Computed values

1. Al7InN8 [#8], erbium substitutional on indium, ordered alloy, Er and In chemical potentials of 0 and 0 eV, respectively, referenced to the pure elements: r2SCAN with HSE06 band edges (remark: the guest's 4f shell is frozen; not checked against measurements) formation energy at the VBM for charge state 0 -2.23 eV, formation energy for E_F in the middle of the band gap -2.23 eV
2. zincite (zinc monoxide), Re_Zn center, in the growth that favours it most, with chemical potentials relative to the elements of 0 eV for Re and -0.82 eV for Zn: r2SCAN with HSE06 band edges (remark: the defect may not keep this charge in a larger cell; an unsure finite-size correction; not checked against measurements) formation energy at the VBM for charge state +5 -2.68 eV
3. hafnium zirconate (HfZrO4) [P2_1], F_i center, an ordered alloy, in the growth that favours it most, with chemical potentials relative to the elements of -2.81 eV for F: r2SCAN with HSE06 band edges (remark: a lower state may be missing; the guest may have taken a host atom's site; not checked against measurements) formation energy at the VBM for charge state +3 -0.16 eV, formation energy at the VBM for charge state +2 -0.07 eV, formation energy at the VBM for charge state +1 0.52 eV
4. α-tin(II) oxide, N_O center, in the growth that favours it most, with chemical potentials relative to the elements of -1.03 eV for N and -2.93 eV for O: r2SCAN+rVV10 with HSE06 band edges (remark: an unsure finite-size correction; not checked against measurements) formation energy at the VBM for charge state -1 1.51 eV, formation energy for E_F in the middle of the band gap 1.38 eV